Compound; Symmetry; Case; Functional; Result
Cd₅SSeTe₃; R3m; (112̄0) facet, 8.9 Å film; HSE; computed Eg 2.18 eV
HfNb2Ge; -; (001) film, about 8 Å thick (on the ordered crystal's own axes); r²SCAN; computed Eg 0.00 eV
Cs3KIn6; I-4m2; -; LDA; computed Eg 0.00 eV
Sr3Zn3Si2Ge; R32; -; PET-OMat-S (machine-learned potential); bulk modulus B 47 GPa
Pd8Au2Te; C2/m; (100) surface, 20.6 Å film; PET-MAD-S 1.6 (machine-learned potential); specific surface energy 1.56 J/m2
NbTaPbBaO₆; I4/mmm; -; r²SCAN; volume 13.6 Å3/atom
GaSc₃O; -; (110) thin film, about 13 Å thick (on the ordered crystal's own axes), with Y for the outermost Sc; r²SCAN; density of electronic states g(E) within roughly 0.2 eV on either side of the Fermi level 0.717 states/eV per atom
tricalcium divanadate (Ca₃V₂O₈); C2/m; germanium-on-vanadium substitution, 1 in 8; r2SCAN+D3(BJ)-ATM; "total spin moment ms of the cell 1 Bohr magnetons; maximum site-projected spin moment 0.708 Bohr magnetons"